Simulation summary

Within r2SCAN+rVV10, AlSiTe$_{3}$ [P-31m] is found to have an electron mass (in the ab plane) of 0.37 m_e and an electron mass (along c) of 0.57 m_e.
Within r2SCAN+U, cesium zinc manganese fluoride (CsZnMnF$_{6}$) [Imma] is found to have an electron mass (along c) of 3.2 m_e and an electron mass (along a) of 9.6 m_e.
RbLiPaS3 [P21/m] was studied in r2SCAN+rVV10, where its electron mass (along b) equals 6.0 m_e and its electron mass (at 3° from the normal to the bc plane) equals 31 m_e.
Within r2SCAN+rVV10, IrSeCl [P3m1] is found to have an electron mass (in the ab plane) of 0.90 m_e and an electron mass (along c) of 0.89 m_e.